Calculated properties

| Crystal | Case | Functional | Remark | Core-level C 1s binding energy (from the Fermi level, calibrated to one measured line) [eV] |
|---|---|---|---|---|
| bare Ta(110) | C atom (bonded to O and 2 C, and to Ta of the surface) of intact adsorbed acetylacetone (enol), coverage 0.81 per nm² | PBEsol ΔSCF on r²SCAN+rVV10 geometries | its lab check passed, but had no case like this | 285.70 |